First-principles data

L12 TiIr3 in Pm-3m by r2SCAN -> ρ 18.16 g/cc, E_coh 7.30 eV atom⁻¹, DOS at E_F 0.669 per eV per atom
vanadium sulfide V13S27 in P21, #4 by r2SCAN+rVV10 -> E_exf per unit area 18.5 meV Å⁻²
ordered CuAlTe1.5Se0.5(11-1) surface in C2, #5 by r2SCAN+rVV10 -> γ_surf 0.53 J/m²
LuRhO3 perovskite by r2SCAN -> ρ 9.73 g/cc, decomposition energy (negative if stable) -34 meV per atom, E_coh 6.03 eV atom⁻¹